Formula & Symmetry & Case & Functional & Remark & Result \\
\hline
rhombohedral actinium iron lead oxide (AcFePb2O6) & R3 & bismuth on the lead site (site 2 of 2), 1 out of 6 & LAK & - & calculated maximum gap around the Fermi energy 0.807 eV; calculated highest occupied to lowest unoccupied eigenvalue gap 0.000 eV \\
monoclinic Bi4SeTe5 & P2/m & - & LDA & - & median optical transition energy E_med 1.928 eV \\
tetragonal titanium tantalum niobium carbide (TiTa2NbC4) & P4/mmm & (110) face, 8.8 Å thick film & PBEsol & - & D(E) averaged from about 0.2 eV below to about 0.2 eV above E_F 0.271 states/eV per atom \\
monoclinic MgCd4S2Se3 & Cm & lithium on the cadmium site (site 2 of 4), 1 out of 12 & r2SCAN & - & cell parameter a 7.266 angstrom; cell length b 4.198 angstrom; unit-cell parameter c 17.55 angstrom; average distance from the impurity site to the 4 nearest atoms 2.501 angstrom; relative change in mean atomic volume -1.415 % \\
orthorhombic manganese iron boride (MnFe3B4) & Pmm2 & neutral oxygen in an interstitial position, 32-atom host supercell, chemical potentials taken from the elemental phases & HSE06 & doubtful: it includes the strain energy of another functional's geometry & formation enthalpy 4.30 eV \\
Hg6Zn5CdSe4Te8 & Fmm2 & - & PET-MAD-S 1.6 (machine-learned potential) & - & ΔH_f -0.44 eV per atom \\
trigonal Cd5ZnS5Te & P3m1 & thallium on the cadmium site (site 3 of 5), 1 out of 20 & PBEsol & - & energy of substitution 1.51 eV \\
tetragonal intermetallic YSc2Pt9 & P4/mmm & neutral vacant platinum site (site 4 of 4), 24-atom host supercell, chemical potentials taken from the elemental phases & r2SCAN+D3(BJ)+SOC & doubtful: it includes the strain energy of another functional's geometry & formation enthalpy 1.87 eV \\
monoclinic lead titanium oxide (Pb3TiO5) & P21 & aluminum on the lead site (site 2 of 3), 1 out of 12 & DSH & - & calculated maximum gap around the Fermi energy 1.699 eV; calculated highest occupied to lowest unoccupied eigenvalue gap 1.533 eV; net spin magnetic moment per cell 1 μB \\
rhombohedral tantalum niobium tungsten carbide (Ta2NbWC3) & R3m & - & r2SCAN & - & D(E) averaged from about 0.4 eV below to about 0.4 eV above E_F 0.352 states/eV per atom \\
YNi2Zn4 & P42/mnm & (001) surface, 4.0 Å film & r2SCAN & - & WF 4.17 eV \\
triclinic copper vanadium oxide (CuV2O6) & P-1 & (110) face, 9.6 Å thick film & PBEsol & - & maximum site-projected spin moment 0.593 μB \\
La3Pd2Sn4 & C2/m & (010) surface, 7.0 Å film & PBEsol & - & D(E) averaged from about 0.2 eV below to about 0.2 eV above E_F 0.964 states/eV per atom \\
monoclinic intermetallic Rh7Pt5 & C2/m & iron on the rhodium site (next to 5 Pt and 7 Rh), 1 out of 21 & r2SCAN & doubtful: it includes the strain energy of another functional's geometry & energy of substitution -0.84 eV \\
In2Al4P3Sb3 & P3m1 & - & r2SCAN & - & cell parameter a 4.210 angstrom; unit-cell parameter c 20.73 angstrom \\
NaSnGaF6 & P312 & neutral F vacancy, 27-atom cell & PBEsol & - & net spin magnetic moment per cell 1 μB; maximum site-projected spin moment 0.159 μB \\
akimotoite (MgSiO3) & R-3 & Cu substituting for Si, 1 in 8 & r2SCAN & - & cell parameter a 4.762 angstrom; unit-cell parameter c 13.57 angstrom; average distance from the impurity site to the 6 nearest atoms 1.919 angstrom; relative change in mean atomic volume 1.409 % \\
InBi & P4/nmm & (101) surface, 10.4 Å film & HSE06 & doubtful & D(E) averaged from about 0.2 eV below to about 0.2 eV above E_F 0.196 states/eV per atom \\
monoclinic yttrium scandium indium nitride (YSc2In3N6) & Cm & neutral vacant nitrogen site (next to 3 In, 2 Sc and 1 Y), 24 atoms per supercell & r2SCAN & doubtful: the moment doesn't fit the electron count, so bands are partly filled on this k-mesh & calculated maximum gap around the Fermi energy 0.777 eV; calculated highest occupied to lowest unoccupied eigenvalue gap 0.000 eV \\
TaTi2O6 & P-31m & (11-20) surface, 9.9 Å film & HSE06 & - & calculated band-gap energy 1.25 eV \\
CrB-type YGe & Cmcm & (110) surface, 15.8 Å film & rev-vdW-DF2 & - & WF 2.85 eV \\
Ba4CaAg & P4/mmm & (110) surface, 11.6 Å film & WC & - & D(E) averaged from about 0.2 eV below to about 0.2 eV above E_F 1.127 states/eV per atom \\
trigonal indium aluminum nitride (In2AlN3) & P-3m1 & (10-10) face, 5.4 Å thick film & PBEsol & - & γ_surf 2.08 J/m² \\
Cu2HfS3 & C2/m & (110) surface, 7.2 Å film & r2SCAN & - & γ_surf 0.59 J/m² \\
rhombohedral LaZnPS & R-3m & - & HISS & - & calculated direct gap E_g,dir 1.234 eV; orientationally averaged effective hole mass (harmonic average) 0.420 mₑ \\
orthorhombic AgGaS2(010) & - & 7.9 Å thick film & r2SCAN+D3(BJ)-ATM & - & γ_surf 0.53 J/m² \\
2H-ZnS & - & platinum on the zinc site, 1 out of 18 & r2SCAN & - & net spin magnetic moment per cell 2 μB; maximum site-projected spin moment 0.900 μB \\
tetragonal hafnium cobalt arsenide (HfCo4As2) & P42/mnm & (100) face, 10.4 Å thick film & PBEsol & - & γ_surf 2.22 J/m² \\
Al3B2As5 & I-4m2 & neutral B vacancy, 50-atom cell & HSE06 & - & calculated maximum gap around the Fermi energy 0.876 eV; calculated highest occupied to lowest unoccupied eigenvalue gap 0.000 eV \\
tetragonal titanium oxide (Ti4O5) & I4/m & - & MS0 & - & calculated band-gap energy 0.00 eV \\
orthorhombic intermetallic RhIr3 & Fmmm & - & HSE06 & - & calculated band-gap energy 0.00 eV \\
monoclinic Zr4Mo4CN7 & Pm & neutral vacant molybdenum site (site 1 of 4), 32 atoms per supercell & HSE06 & - & D(E) averaged from about 0.4 eV below to about 0.4 eV above E_F 0.203 states/eV per atom \\